Relaxed structures from a DFT study of the reaction O-H* + GaCl3 → O-GaCl2* + HCl (first ligand exchange) on hydroxylated rutile SnO2(110), with 4.7 terminal OH and 4.7 bridging OH per nm²

They can include metastable forms and reference structures, such as a clean host or a free molecule. Learned potentials proposed many of the starting structures, and made any amorphous part.

A slab (Cl2GaH23O108Sn48), relaxed in r2SCAN+rVV10 with the first 90 atoms held:
182
Lattice="11.7086 0 0 4.0184 10.9974 0 0 0 30" pbc="T T F"
H 0.828 0.143 6.003
H 3.453 1.976 6.006
H 6.062 3.806 6
H 8.692 5.643 6.003
H 11.317 7.475 6.007
H 13.927 9.304 6.001
O 2.922 1.295 6.444
O 5.537 3.125 6.444
O 8.164 4.962 6.444
O 10.786 6.794 6.445
O 13.402 8.622 6.445
O 4.319 10.459 6.444
H 6.565 1.755 6.693
H 9.187 3.588 6.692
H 11.807 5.422 6.694
H 2.718 7.256 6.695
H 5.341 9.089 6.694
H 7.963 10.921 6.693
O 7.095 1.01 7.107
O 9.716 2.843 7.107
O 12.337 4.676 7.109
O 3.249 6.51 7.108
O 5.871 8.343 7.108
O 8.492 10.176 7.108
O 9.669 0.12 8.24
O 12.29 1.953 8.241
O 3.202 3.786 8.242
O 5.824 5.619 8.24
O 8.445 7.452 8.241
O 11.066 9.284 8.242
Sn 2.659 1.777 8.392
Sn 5.279 3.61 8.392
Sn 7.901 5.443 8.391
Sn 10.522 7.275 8.392
Sn 13.143 9.109 8.392
Sn 4.056 10.942 8.392
Sn 8.5 1.793 8.464
Sn 11.122 3.626 8.466
Sn 2.034 5.459 8.466
Sn 4.655 7.292 8.465
Sn 7.277 9.125 8.466
Sn 9.898 10.958 8.466
O 4.719 1.633 8.638
O 7.339 3.466 8.635
O 9.961 5.299 8.638
O 12.582 7.132 8.639
O 3.494 8.965 8.635
O 6.116 10.798 8.637
O 7.262 0.776 9.745
O 9.883 2.609 9.745
O 12.504 4.442 9.746
O 3.417 6.274 9.745
O 6.038 8.107 9.745
O 8.659 9.94 9.746
O 11.658 0.071 10.449
O 2.571 1.904 10.45
O 5.192 3.738 10.449
O 7.813 5.571 10.449
O 10.434 7.403 10.45
O 13.055 9.236 10.45
Sn 1.314 0.911 11.747
O 5.114 1.058 11.712
Sn 3.936 2.744 11.747
O 7.735 2.891 11.712
Sn 6.556 4.577 11.747
O 10.356 4.724 11.713
Sn 9.178 6.41 11.747
O 12.977 6.557 11.713
Sn 11.799 8.243 11.747
O 3.89 8.39 11.713
Sn 14.42 10.076 11.748
O 6.511 10.223 11.714
Sn 7.173 0.905 11.802
Sn 9.794 2.737 11.802
Sn 12.415 4.57 11.802
Sn 3.328 6.403 11.802
Sn 5.949 8.236 11.802
Sn 8.57 10.069 11.803
O 9.226 0.759 11.857
O 11.847 2.592 11.857
O 2.76 4.425 11.857
O 5.381 6.258 11.858
O 8.002 8.091 11.858
O 10.623 9.924 11.857
O 2.657 1.782 13.054
O 5.278 3.615 13.054
O 7.899 5.448 13.054
O 10.52 7.281 13.055
O 13.141 9.114 13.055
O 4.054 10.947 13.054
O 7.126 0.972 13.848
O 9.747 2.804 13.849
O 12.36 4.637 13.845
O 3.28 6.476 13.841
O 5.905 8.309 13.848
O 8.521 10.136 13.85
O 3.174 3.828 15.042
O 5.798 5.665 15.046
Sn 11.696 0.019 15.099
O 9.642 0.161 15.057
Sn 2.609 1.849 15.1
O 12.264 1.999 15.051
Sn 5.229 3.684 15.099
Sn 7.852 5.516 15.102
Sn 13.705 5.506 15.134
Sn 4.628 7.348 15.146
Sn 10.471 7.349 15.103
O 8.418 7.496 15.055
Sn 13.093 9.181 15.106
O 11.041 9.326 15.055
Sn 5.844 0.011 15.156
O 4.667 1.698 15.186
Sn 8.467 1.846 15.158
O 7.288 3.531 15.186
Sn 11.086 3.679 15.161
O 9.91 5.365 15.184
O 12.532 7.195 15.192
O 3.442 9.028 15.19
Sn 7.241 9.177 15.165
O 6.064 10.862 15.183
O 3.36 6.348 16.422
O 7.211 0.848 16.451
O 9.83 2.694 16.454
O 12.448 4.541 16.456
O 5.971 8.194 16.465
O 8.605 10.015 16.454
O 11.623 0.131 17.153
O 2.526 1.966 17.154
O 5.144 3.808 17.151
O 7.776 5.634 17.156
O 10.4 7.456 17.166
O 13.012 9.289 17.173
O 5.069 1.113 18.26
O 7.685 2.947 18.261
O 10.317 4.791 18.283
O 3.806 8.424 18.302
O 6.46 10.279 18.277
Sn 1.287 0.959 18.44
Sn 3.913 2.78 18.43
Sn 6.532 4.616 18.434
Sn 9.143 6.457 18.447
O 12.963 6.631 18.354
Sn 14.394 10.133 18.433
Sn 7.131 0.965 18.511
Sn 9.744 2.815 18.516
Sn 12.372 4.636 18.519
Sn 3.299 6.441 18.451
Sn 5.891 8.307 18.541
Sn 11.763 8.287 18.451
Sn 8.517 10.137 18.514
O 9.211 0.814 18.627
O 2.737 4.453 18.619
O 5.363 6.289 18.613
O 10.586 9.955 18.64
O 11.826 2.632 18.653
O 7.974 8.129 18.671
O 2.692 1.746 19.793
O 5.306 3.576 19.786
O 7.926 5.409 19.792
O 10.557 7.239 19.808
O 13.092 9.211 19.773
O 4.088 10.909 19.787
H 3.218 1.005 20.218
H 5.833 2.842 20.218
H 8.45 4.671 20.225
H 11.085 6.499 20.227
H 4.603 10.159 20.216
O 6.878 1.447 20.454
O 9.487 3.296 20.459
O 12.164 5.118 20.472
O 3.288 6.622 20.504
O 5.528 8.699 20.465
O 8.275 10.634 20.46
H 13.411 8.939 20.658
H 6.349 0.772 20.903
H 8.97 2.615 20.914
H 11.666 4.435 20.944
H 7.783 9.948 20.933
H 2.617 6.086 20.955
Ga 4.507 7.682 21.565
Cl 14.712 8.992 22.489
Cl 5.537 6.339 22.862

A slab (Cl2GaH23O108Sn48), relaxed in r2SCAN+rVV10 with the first 90 atoms held:
182
Lattice="11.7086 0 0 4.0184 10.9974 0 0 0 30" pbc="T T F"
H 0.828 0.143 6.003
H 3.453 1.976 6.006
H 6.062 3.806 6
H 8.692 5.643 6.003
H 11.317 7.475 6.007
H 13.927 9.304 6.001
O 2.922 1.295 6.444
O 5.537 3.125 6.444
O 8.164 4.962 6.444
O 10.786 6.794 6.445
O 13.402 8.622 6.445
O 4.319 10.459 6.444
H 6.565 1.755 6.693
H 9.187 3.588 6.692
H 11.807 5.422 6.694
H 2.718 7.256 6.695
H 5.341 9.089 6.694
H 7.963 10.921 6.693
O 7.095 1.01 7.107
O 9.716 2.843 7.107
O 12.337 4.676 7.109
O 3.249 6.51 7.108
O 5.871 8.343 7.108
O 8.492 10.176 7.108
O 9.669 0.12 8.24
O 12.29 1.953 8.241
O 3.202 3.786 8.242
O 5.824 5.619 8.24
O 8.445 7.452 8.241
O 11.066 9.284 8.242
Sn 2.659 1.777 8.392
Sn 5.279 3.61 8.392
Sn 7.901 5.443 8.391
Sn 10.522 7.275 8.392
Sn 13.143 9.109 8.392
Sn 4.056 10.942 8.392
Sn 8.5 1.793 8.464
Sn 11.122 3.626 8.466
Sn 2.034 5.459 8.466
Sn 4.655 7.292 8.465
Sn 7.277 9.125 8.466
Sn 9.898 10.958 8.466
O 4.719 1.633 8.638
O 7.339 3.466 8.635
O 9.961 5.299 8.638
O 12.582 7.132 8.639
O 3.494 8.965 8.635
O 6.116 10.798 8.637
O 7.262 0.776 9.745
O 9.883 2.609 9.745
O 12.504 4.442 9.746
O 3.417 6.274 9.745
O 6.038 8.107 9.745
O 8.659 9.94 9.746
O 11.658 0.071 10.449
O 2.571 1.904 10.45
O 5.192 3.738 10.449
O 7.813 5.571 10.449
O 10.434 7.403 10.45
O 13.055 9.236 10.45
Sn 1.314 0.911 11.747
O 5.114 1.058 11.712
Sn 3.936 2.744 11.747
O 7.735 2.891 11.712
Sn 6.556 4.577 11.747
O 10.356 4.724 11.713
Sn 9.178 6.41 11.747
O 12.977 6.557 11.713
Sn 11.799 8.243 11.747
O 3.89 8.39 11.713
Sn 14.42 10.076 11.748
O 6.511 10.223 11.714
Sn 7.173 0.905 11.802
Sn 9.794 2.737 11.802
Sn 12.415 4.57 11.802
Sn 3.328 6.403 11.802
Sn 5.949 8.236 11.802
Sn 8.57 10.069 11.803
O 9.226 0.759 11.857
O 11.847 2.592 11.857
O 2.76 4.425 11.857
O 5.381 6.258 11.858
O 8.002 8.091 11.858
O 10.623 9.924 11.857
O 2.657 1.782 13.054
O 5.278 3.615 13.054
O 7.899 5.448 13.054
O 10.52 7.281 13.055
O 13.141 9.114 13.055
O 4.054 10.947 13.054
O 7.124 0.971 13.847
O 9.745 2.805 13.845
O 12.372 4.639 13.848
O 5.904 8.303 13.846
O 8.524 10.136 13.849
O 3.28 6.466 13.85
O 9.642 0.164 15.048
Sn 11.696 0.014 15.101
Sn 2.608 1.85 15.106
O 12.264 1.992 15.057
Sn 5.231 3.683 15.101
O 3.178 3.83 15.062
Sn 7.851 5.512 15.097
O 5.797 5.662 15.05
Sn 4.622 7.343 15.149
Sn 10.472 7.35 15.096
O 8.415 7.494 15.052
Sn 13.099 9.182 15.103
O 11.044 9.33 15.056
Sn 5.846 0.011 15.152
O 4.666 1.696 15.193
Sn 8.464 1.843 15.155
O 7.286 3.527 15.175
Sn 11.088 3.676 15.15
O 9.91 5.364 15.183
Sn 13.711 5.514 15.166
O 12.531 7.197 15.184
O 3.446 9.027 15.177
Sn 7.243 9.176 15.154
O 6.066 10.861 15.188
O 9.824 2.685 16.445
O 12.454 4.51 16.443
O 7.194 0.86 16.457
O 3.366 6.38 16.465
O 5.962 8.21 16.453
O 8.603 10.025 16.454
O 7.764 5.615 17.145
O 10.388 7.476 17.147
O 11.62 0.1 17.159
O 2.536 1.943 17.169
O 5.156 3.795 17.16
O 13.053 9.291 17.162
O 10.311 4.781 18.249
O 12.923 6.604 18.233
O 7.679 2.949 18.266
O 6.487 10.291 18.337
Sn 1.261 0.952 18.437
O 5.05 1.096 18.352
Sn 3.909 2.789 18.436
Sn 6.527 4.625 18.445
Sn 9.152 6.437 18.412
Sn 11.784 8.277 18.416
O 3.882 8.461 18.412
Sn 7.125 0.973 18.518
Sn 9.74 2.807 18.504
Sn 12.373 4.629 18.5
Sn 3.28 6.467 18.532
Sn 5.915 8.301 18.508
Sn 8.54 10.108 18.508
Sn 14.393 10.132 18.48
O 9.194 0.8 18.645
O 11.805 2.633 18.61
O 2.743 4.461 18.614
O 7.964 8.087 18.571
O 10.625 9.959 18.64
O 5.368 6.308 18.664
O 2.597 1.858 19.753
O 5.304 3.578 19.799
O 7.942 5.405 19.788
O 10.538 7.253 19.784
O 13.151 9.065 19.793
O 4.075 10.938 19.797
H 5.839 2.844 20.221
H 8.472 4.66 20.205
H 11.063 6.513 20.208
H 13.667 8.334 20.25
O 9.498 3.297 20.45
O 12.109 5.113 20.443
O 6.917 1.487 20.467
O 2.936 6.879 20.454
O 8.36 10.091 20.517
H 2.743 1.475 20.642
O 5.925 8.763 20.575
H 6.837 9.137 20.72
H 8.971 2.62 20.899
H 11.589 4.432 20.893
H 2.373 6.2 20.856
H 9.05 9.53 20.893
H 6.462 0.806 20.977
Ga 4.746 10.061 21.314
Cl 1.998 0.461 22.397
Cl 14.892 9.316 22.543

A slab (Cl2GaH23O108Sn48), relaxed in r2SCAN+rVV10 with the first 90 atoms held:
182
Lattice="11.7086 0 0 4.0184 10.9974 0 0 0 30" pbc="T T F"
H 0.828 0.143 6.003
H 3.453 1.976 6.006
H 6.062 3.806 6
H 8.692 5.643 6.003
H 11.317 7.475 6.007
H 13.927 9.304 6.001
O 2.922 1.295 6.444
O 5.537 3.125 6.444
O 8.164 4.962 6.444
O 10.786 6.794 6.445
O 13.402 8.622 6.445
O 4.319 10.459 6.444
H 6.565 1.755 6.693
H 9.187 3.588 6.692
H 11.807 5.422 6.694
H 2.718 7.256 6.695
H 5.341 9.089 6.694
H 7.963 10.921 6.693
O 7.095 1.01 7.107
O 9.716 2.843 7.107
O 12.337 4.676 7.109
O 3.249 6.51 7.108
O 5.871 8.343 7.108
O 8.492 10.176 7.108
O 9.669 0.12 8.24
O 12.29 1.953 8.241
O 3.202 3.786 8.242
O 5.824 5.618 8.24
O 8.445 7.452 8.241
O 11.066 9.284 8.242
Sn 2.659 1.777 8.392
Sn 5.279 3.61 8.392
Sn 7.901 5.443 8.391
Sn 10.522 7.275 8.392
Sn 13.143 9.109 8.392
Sn 4.056 10.942 8.392
Sn 8.5 1.793 8.464
Sn 11.122 3.626 8.466
Sn 2.034 5.459 8.466
Sn 4.655 7.292 8.465
Sn 7.277 9.125 8.466
Sn 9.898 10.958 8.466
O 4.719 1.633 8.638
O 7.339 3.466 8.635
O 9.961 5.299 8.638
O 12.582 7.132 8.638
O 3.494 8.965 8.635
O 6.116 10.798 8.637
O 7.262 0.776 9.745
O 9.883 2.609 9.745
O 12.504 4.442 9.746
O 3.417 6.274 9.746
O 6.038 8.107 9.745
O 8.659 9.94 9.746
O 11.658 0.071 10.449
O 2.571 1.904 10.45
O 5.192 3.738 10.449
O 7.813 5.57 10.449
O 10.434 7.403 10.45
O 13.056 9.236 10.45
Sn 1.314 0.911 11.747
O 5.114 1.058 11.712
Sn 3.936 2.744 11.747
O 7.735 2.891 11.712
Sn 6.556 4.577 11.747
O 10.356 4.724 11.713
Sn 9.178 6.41 11.747
O 12.977 6.557 11.713
Sn 11.799 8.243 11.747
O 3.89 8.39 11.713
Sn 14.42 10.076 11.748
O 6.511 10.223 11.714
Sn 7.173 0.904 11.802
Sn 9.794 2.737 11.802
Sn 12.415 4.57 11.802
Sn 3.328 6.403 11.802
Sn 5.949 8.236 11.802
Sn 8.57 10.069 11.802
O 9.226 0.759 11.857
O 11.847 2.592 11.857
O 2.76 4.425 11.858
O 5.381 6.258 11.858
O 8.002 8.091 11.858
O 10.623 9.924 11.857
O 2.657 1.782 13.054
O 5.278 3.615 13.054
O 7.899 5.448 13.054
O 10.52 7.28 13.054
O 13.141 9.114 13.054
O 4.054 10.947 13.054
O 7.13 0.974 13.85
O 9.743 2.803 13.848
O 12.368 4.64 13.846
O 3.279 6.473 13.847
O 5.9 8.303 13.847
O 8.522 10.137 13.845
O 3.177 3.829 15.046
O 8.419 7.5 15.048
O 11.039 9.329 15.042
Sn 5.848 0.011 15.144
Sn 11.697 0.02 15.102
O 9.64 0.163 15.058
Sn 2.611 1.851 15.102
O 12.268 1.997 15.051
Sn 5.228 3.68 15.105
Sn 7.851 5.518 15.096
O 5.795 5.66 15.056
Sn 10.474 7.349 15.099
Sn 7.243 9.178 15.15
Sn 13.092 9.181 15.099
O 4.668 1.694 15.184
Sn 8.463 1.845 15.167
O 7.286 3.53 15.186
Sn 11.088 3.678 15.15
O 9.91 5.365 15.183
Sn 13.71 5.511 15.156
O 12.531 7.196 15.182
Sn 4.62 7.343 15.154
O 3.442 9.03 15.191
O 6.067 10.862 15.182
O 9.834 2.686 16.445
O 12.455 4.516 16.447
O 5.984 8.192 16.448
O 7.184 0.852 16.465
O 3.362 6.358 16.454
O 8.602 10.039 16.451
O 7.767 5.645 17.145
O 11.636 0.128 17.157
O 2.553 1.954 17.162
O 5.141 3.766 17.165
O 10.391 7.481 17.154
O 12.999 9.299 17.156
O 7.685 2.946 18.233
O 10.311 4.784 18.247
O 12.928 6.616 18.262
O 3.854 8.452 18.297
O 6.47 10.281 18.299
Sn 1.292 0.971 18.443
O 5.059 1.094 18.437
Sn 6.532 4.616 18.416
Sn 9.156 6.448 18.427
Sn 11.768 8.283 18.447
Sn 14.392 10.116 18.42
Sn 7.142 0.968 18.528
Sn 3.891 2.79 18.475
Sn 9.746 2.806 18.503
Sn 12.367 4.639 18.507
Sn 3.28 6.472 18.516
Sn 5.907 8.289 18.499
Sn 8.519 10.123 18.501
O 9.216 0.792 18.601
O 11.818 2.636 18.632
O 2.734 4.47 18.649
O 5.357 6.286 18.626
O 7.997 8.129 18.617
O 10.582 9.956 18.7
O 2.661 1.762 19.8
O 5.304 3.625 19.791
O 7.934 5.405 19.777
O 10.551 7.23 19.795
O 13.176 9.075 19.791
O 4.039 10.957 19.776
H 8.468 4.658 20.192
H 11.08 6.484 20.212
H 13.705 8.331 20.212
H 5.799 2.94 20.304
O 9.471 3.291 20.44
H 4.511 10.332 20.367
O 7.088 1.506 20.46
O 12.105 5.119 20.453
O 3.014 6.949 20.458
O 5.827 8.695 20.464
O 8.105 10.289 20.577
H 8.891 2.625 20.845
H 7.476 9.551 20.764
H 11.596 4.434 20.908
H 2.493 6.266 20.903
H 5.385 8.004 20.974
H 6.706 0.862 21.067
Ga 3.246 0.841 21.322
Cl 4.68 1.963 22.449
Cl 1.58 0.223 22.519

A slab (Cl2GaH23O108Sn48), relaxed in r2SCAN+rVV10 with the first 90 atoms held:
182
Lattice="11.7086 0 0 4.0184 10.9974 0 0 0 30" pbc="T T F"
H 0.828 0.143 6.003
H 3.453 1.976 6.006
H 6.062 3.806 6
H 8.692 5.643 6.003
H 11.317 7.475 6.007
H 13.927 9.304 6.001
O 2.922 1.295 6.444
O 5.537 3.125 6.444
O 8.164 4.962 6.444
O 10.786 6.794 6.445
O 13.402 8.622 6.445
O 4.319 10.459 6.444
H 6.565 1.755 6.693
H 9.187 3.588 6.692
H 11.807 5.422 6.694
H 2.718 7.256 6.695
H 5.341 9.089 6.694
H 7.963 10.921 6.693
O 7.095 1.01 7.107
O 9.716 2.843 7.107
O 12.337 4.676 7.109
O 3.249 6.51 7.108
O 5.871 8.343 7.108
O 8.492 10.176 7.108
O 9.669 0.12 8.24
O 12.29 1.953 8.241
O 3.202 3.786 8.242
O 5.824 5.619 8.24
O 8.445 7.452 8.241
O 11.066 9.284 8.242
Sn 2.659 1.777 8.392
Sn 5.279 3.61 8.392
Sn 7.901 5.443 8.391
Sn 10.522 7.275 8.392
Sn 13.143 9.109 8.392
Sn 4.056 10.942 8.392
Sn 8.5 1.793 8.464
Sn 11.122 3.626 8.466
Sn 2.034 5.459 8.466
Sn 4.655 7.292 8.465
Sn 7.277 9.125 8.466
Sn 9.898 10.958 8.466
O 4.719 1.633 8.638
O 7.339 3.466 8.635
O 9.961 5.299 8.638
O 12.582 7.132 8.639
O 3.494 8.965 8.635
O 6.116 10.798 8.637
O 7.262 0.776 9.745
O 9.883 2.609 9.745
O 12.504 4.442 9.746
O 3.417 6.274 9.745
O 6.038 8.107 9.745
O 8.659 9.94 9.746
O 11.658 0.071 10.449
O 2.571 1.904 10.45
O 5.192 3.738 10.449
O 7.813 5.571 10.449
O 10.434 7.403 10.45
O 13.055 9.236 10.45
Sn 1.314 0.911 11.747
O 5.114 1.058 11.712
Sn 3.936 2.744 11.747
O 7.735 2.891 11.712
Sn 6.556 4.577 11.747
O 10.356 4.724 11.713
Sn 9.178 6.41 11.747
O 12.977 6.557 11.713
Sn 11.799 8.243 11.747
O 3.89 8.39 11.713
Sn 14.42 10.076 11.748
O 6.511 10.223 11.714
Sn 7.173 0.905 11.802
Sn 9.794 2.737 11.802
Sn 12.415 4.57 11.802
Sn 3.328 6.403 11.802
Sn 5.949 8.236 11.802
Sn 8.57 10.069 11.803
O 9.226 0.759 11.857
O 11.847 2.592 11.857
O 2.76 4.425 11.857
O 5.381 6.258 11.858
O 8.002 8.091 11.858
O 10.623 9.924 11.857
O 2.657 1.782 13.054
O 5.278 3.615 13.054
O 7.899 5.448 13.054
O 10.52 7.281 13.055
O 13.141 9.114 13.055
O 4.054 10.947 13.054
O 7.12 0.972 13.842
O 9.751 2.811 13.845
O 12.366 4.638 13.848
O 3.282 6.473 13.847
O 5.904 8.305 13.852
O 8.518 10.133 13.851
O 9.645 0.166 15.041
O 12.262 1.999 15.05
O 11.036 9.328 15.048
Sn 11.698 0.017 15.098
Sn 2.608 1.849 15.101
Sn 8.471 1.847 15.131
Sn 5.23 3.685 15.107
O 3.178 3.827 15.056
Sn 7.85 5.517 15.103
O 5.799 5.661 15.054
Sn 10.471 7.346 15.098
O 8.418 7.495 15.057
Sn 13.092 9.184 15.097
Sn 5.838 0.007 15.15
O 4.67 1.699 15.191
O 7.289 3.528 15.192
Sn 11.087 3.679 15.162
O 9.907 5.36 15.179
Sn 13.709 5.51 15.152
O 12.531 7.198 15.186
Sn 4.624 7.347 15.161
O 3.442 9.03 15.185
Sn 7.243 9.178 15.172
O 6.064 10.863 15.182
O 7.219 0.857 16.426
O 12.447 4.521 16.45
O 3.369 6.338 16.445
O 9.808 2.692 16.458
O 5.985 8.19 16.462
O 8.595 10.046 16.472
O 10.386 7.455 17.148
O 13.003 9.318 17.149
O 11.62 0.142 17.151
O 2.535 1.949 17.156
O 5.161 3.793 17.175
O 7.775 5.613 17.165
O 3.829 8.436 18.223
O 5.124 1.157 18.322
O 10.297 4.783 18.264
O 12.933 6.62 18.254
O 6.47 10.284 18.298
Sn 3.891 2.79 18.436
O 7.667 2.922 18.386
Sn 9.143 6.464 18.443
Sn 11.77 8.277 18.418
Sn 14.405 10.108 18.419
Sn 7.147 0.94 18.452
Sn 1.281 0.953 18.452
Sn 9.752 2.808 18.519
Sn 6.527 4.628 18.454
Sn 12.358 4.646 18.509
Sn 3.284 6.462 18.503
Sn 5.897 8.31 18.531
O 11.824 2.631 18.645
O 2.715 4.462 18.626
O 5.363 6.303 18.635
O 10.597 9.941 18.59
Sn 8.518 10.145 18.553
O 9.216 0.794 18.658
O 7.973 8.131 18.655
O 2.685 1.739 19.79
O 5.209 3.693 19.772
O 7.927 5.41 19.806
O 10.554 7.247 19.784
O 13.156 9.1 19.789
O 4.077 10.891 19.79
H 3.218 0.989 20.212
H 8.463 4.682 20.232
H 11.082 6.51 20.215
H 13.675 8.363 20.224
H 4.607 10.127 20.204
O 3.026 6.961 20.445
O 5.507 8.764 20.449
O 7.114 0.877 20.548
O 9.567 3.328 20.469
O 12.11 5.136 20.452
O 8.283 10.672 20.457
H 5.336 3.327 20.673
H 7.84 0.295 20.82
H 4.926 8.089 20.833
H 11.576 4.462 20.897
H 2.519 6.28 20.91
H 9.158 2.643 21.01
Ga 5.564 0.243 21.562
Cl 4.94 2.144 22.455
Cl 10.536 9.82 22.847
